Compound & Symmetry & System & Theory & Remark & Result \\
\hline
the gas-phase reaction Pb(OtBu)4 → Pb(OtBu)3 + OtBu & - & - & r²SCAN-D4//PBE0-D3(BJ) & not checked against measurements & bond dissociation enthalpy at 298 K 167.7 kJ/mol \\
ScAl7N8 & Cm & Be on Sc's site, an ordered alloy & r²SCAN with HSE06 band edges + a polaron self-interaction correction & such peaks were too low in GaN; this method missed its lab check on levels & emission peak if radiative (electron capture at charge 0) 2.77 eV \\
a-InGaZnO (In:Ga:Zn = 1:1:4) & - & O atom (bonded to 4 Zn; 3.73 Å from the defect) at interstitial H (charge -1; as a hydroxyl; nearest metals Zn at 2.5 Å, Zn at 2.5 Å, Zn at 2.5 Å, Zn at 2.6 Å and Zn at 3.1 Å) & r²SCAN & such values missed their lab check; a learned potential made the glass; metals trap two of the electrons, and in HSE06 such forms are almost never as stable as charge +1 & quadrupole coupling C_Q of ¹⁷O 2.33 MHz; field-gradient asymmetry η 0.27 \\
O vacancy in the near-interface region of amorphous HfO$_{2}$ on a single WSe$_{2}$ layer & - & interface 2, depth 1.5 Å into a-HfO$_{2}$, 3 hafnium neighbors & HSE06+D3(BJ) & one site in one model; one charge is only metastable; this method missed its lab check; includes rebonding & vertical level above valence band of monolayer WSe2 (charge 0 to +1) 0.99 eV; relaxation energy after the vertical transition (charge 0 to +1) 0.84 eV; mass-weighted displacement ΔQ between the charge states (+1/0) 8.1 amu^½ Å \\
a Si dangling bond (backed by three Si) with added OH near the interface of nitrided SiO2 on Si(001) & - & 1.4 Å into the Si from interface 1 & HISS & one site in one model; the site was built around H, so may be tight; a lower structure may be missing; not checked against measurements & passivation reaction energy (negative if exothermic) exchanging atoms with O2 molecules and H2 molecules (Fermi level at mid-gap of Si) -4.49 eV; passivation reaction energy (negative if exothermic) from H2O, releasing 1/2 H2 (Fermi level at mid-gap of Si) -1.73 eV \\
amorphous SiO$_{2}$ with 4.1 OH/nm² & - & HfCl4 adsorbed on a full inhibitor layer of benzotriazole (bound by benzotriazole + OH* → C6H4N3* + H2O; 2.1 per nm²), less one molecule per cell,, 10 Pa gas pressure, 1.45 nm² cell & transition-state theory on HSE06-D3(BJ)//r²SCAN+rVV10 & not checked against measurements; one patch of a glass that a learned potential made; the reference layer relaxed to a lower form; the slab has a lower form; with estimated vibrations & log10 of the equilibrium fractional coverage by the intact molecule, ignoring reactions (250 °C) -0.1 \\
GaAs & - & interstitial Ir, total spin moment of 1 μB in the +2 charge state and 2 μB in the +1 charge state & r²SCAN & the spin is unsure; such values missed their lab check & emission width at 0 K (electron capture at charge +2) 0.09 eV \\
bare Ir(111) & - & surface Ir atom (bonded to 9 Ir, and to O of the adsorbate; level with the adsorbate-free surface's top heavy atom) beside reacted SOCl2 (split into OS (on Ir) and 2 × Cl (on Ir)), coverage 0.98 per nm² & r²SCAN+rVV10 & other products may be lower & shortest bond length Ir-Ir 2.66 Å; longest bond length Ir-Ir 2.77 Å; bond length Ir-O (to the adsorbate) 2.08 Å \\